Simulation summary

ordered Ga0.25Al0.75P0.75As0.25, (11-20)-cut slab, roughly 10 angstroms thick, using the ordered phase's crystallographic axes, outermost arsenic atoms replaced by nitrogen; HSE06 hybrid DFT; electron affinity: 3.49 eV
In1 S3 Sc1, neutral sulfur vacancy (V_S) (next to 2 In and 1 Sc) in a sheet, periodic cell with 20 atoms; DFT (PBEsol) (remark: doubtful); electron affinity: 4.98 eV
Se1 Te2 Zn3(10-10) [P6_3mc], 7.2 Å thick film; DFT (PBEsol); electron affinity: 3.71 eV
Mg3S2Se [Immm], (010) surface, 13.2 Å film; r2SCAN meta-GGA; electron affinity: 2.58 eV
Cd3ZnSTe3 [R3m], (11-20) surface, 4.4 Å film; DFT-LDA; electron affinity: 3.54 eV
As1 Cu1 Sr1(11-20) [P-6m2], 4.2 Å thick film; DFT (PBEsol); electron affinity: 2.73 eV
scheelite SrWO4(101), 14.8 Å thick film; r2SCAN+SOC; electron affinity: 1.05 eV
NdAlH6 [R-3m], (11-20) surface, 6.3 Å film; r2SCAN meta-GGA; electron affinity: 4.31 eV
Ga4 Hg1 P4 Se1(11-20) [R3m], 7.8 Å thick film; HSE06 hybrid DFT; electron affinity: 3.79 eV
Mg1 O3 Zn2(10-10) [P-3m1], 7.8 Å thick film; DFT (PBEsol); electron affinity: 5.34 eV
ordered Sn0.5Ge0.5Se2 [C2/c], freestanding sheet, 1-layer; HSE12; electron affinity: 5.23 eV
Cu1 Ir1 S2(11-20) [R-3m], 7.1 Å thick film; rev-vdW-DF2; electron affinity: 5.02 eV
CuCo2As2O8 [P-1], (001) surface, 18.7 Å film; HISS; electron affinity: 4.97 eV
Br6 Na3 Sc1(0001) [P-31c], 12.9 Å thick film; r2SCAN meta-GGA; electron affinity: 3.92 eV
Hf3S2Se2Te2 [C2], sheet, 1 layer; HSE06+D3; electron affinity: 4.78 eV
ordered Ga0.8Al0.2As0.8Sb0.2(11-20) [R3m], 6.1 Å thick film; r2SCAN meta-GGA; electron affinity: 4.75 eV
ordered SnS1.5Se0.5 [C2/m], freestanding sheet, 1-layer; r2SCAN+D3(BJ); electron affinity: 5.20 eV
K2 Mg2 O7 Si2(10-10) [P-31m], 13.2 Å thick film; HSE06 hybrid DFT; electron affinity: 0.57 eV
Zn6Se5Te [P31m], (10-10) surface, 18.1 Å film; DFT-LDA; electron affinity: 4.39 eV
ordered W0.5Mo0.5S2 [Cm], freestanding sheet, 1-layer; rev-vdW-DF2; electron affinity: 4.28 eV
ordered W0.5Mo0.5S0.5Se1.5 [P2_1/m], freestanding sheet, 2L; rev-vdW-DF2; electron affinity: 3.97 eV
F4 Zr1(001) [P2_1/c], 11.5 Å thick film; HSE06 hybrid DFT; electron affinity: 4.56 eV
S2 Sn1 Sr1(110) [P2_1/m], 8.8 Å thick film; HISS; electron affinity: 2.51 eV
Ge2 Si1(110) [Cmc2_1], hydrogen-terminated film, 11.8 Å thick; HSE06 hybrid DFT; electron affinity: 3.18 eV
Pb1 Te2(010) [Pnnm], 11.8 Å thick film; HSE06 hybrid DFT; electron affinity: 4.01 eV
N3 Sc2 Y1(100) [Cmcm], 11.4 Å thick film; r2SCAN meta-GGA; electron affinity: 2.26 eV
ordered Ga0.2Al0.8P0.4As0.6(100) [I-4m2], 7.9 Å thick film; r2SCAN meta-GGA; electron affinity: 4.15 eV
As2 In1 K2 Li1(110) [Cmce], 9.9 Å thick film; r2SCAN meta-GGA; electron affinity: 2.56 eV
Mg3 N2(11-20) [R-3c], 8.1 Å thick film; r2SCAN meta-GGA; electron affinity: 2.19 eV
I1 S2 Sb1 Sr1(010) [P2_1/m], 13.1 Å thick film; HSE06 hybrid DFT; electron affinity: 2.90 eV
Cs2 F4 O2 Te1(010) [C2/m], 12.5 Å thick film; r2SCAN+D4; electron affinity: 2.38 eV
Ga1 Na1 O2(110) [I-42d], 7.3 Å thick film; DFT-LDA; electron affinity: 3.61 eV